First-principles data

At the r²SCAN level, orthorhombic MgAlSi (Pnma) shows a PDOS(E_F) of aluminum 3p orbitals per eV per atom of Al of 0.20 and a PDOS(E_F) of silicon 3p orbitals per eV per atom of Si of 0.14.
According to r2SCAN+rVV10 shifted to the HSE06 gap, orthorhombic PbCdOF₂ (Cmcm) has a n(0) of 1.97, a high-frequency dielectric constant of 3.87, a 589 nm refractive index of 2.02, a long-wavelength Δn of 0.084, a birefringence value (Δn) at λ = 589 nm of 0.106 and a ν_d of 23.
According to r²SCAN, La2Rh3Bi2 (I213) has a position of the reflectivity dip of 460 nm and a reflectance R(λ_dip) of 41 %.
At the r2SCAN shifted to the HSE06 gap level, orthorhombic Na₂Ge₂S₅ (Cmcm) shows a refractive index for 589 nm light polarised parallel to the a-axis of 2.25, a refractive index along the b axis at 589 nm of 2.20 and a refractive index n_c at 589 nm of 2.19.
According to r2SCAN+rVV10 shifted to the HSE06 gap, rhombohedral Rb₄Ce₃NpS₈ (R3̄m) has a computed optical absorption onset relative to E_g of 0.14 eV, a direct absorption edge (α = 10 μm⁻¹) of 2.84 eV, a direct-transition absorption coefficient α(589 nm) of 0.75 per μm and an ideal PCE at 0.5 μm absorber thickness (direct transitions only) of 18.3 %.
According to r²SCAN, orthorhombic Th₃SnC (Cmcm) has a CIELAB lightness of 79, an a* coordinate in CIELAB color space of 1, a b* of 5 and a C*_ab of 5.
According to r²SCAN, tetragonal BaPtZn₂P (I4mm) has a reflectivity at 450 nm of 45 %, a reflectivity at 550 nm of 39 %, a reflectivity at 633 nm of 39 % and a reflectivity at 650 nm of 41 %.
According to r2SCAN+rVV10, KHgAs (P63/mmc) has a CIELAB lightness of 63, an a* coordinate in CIELAB color space of 0.00, a b* of -11 and a C*_ab of 11.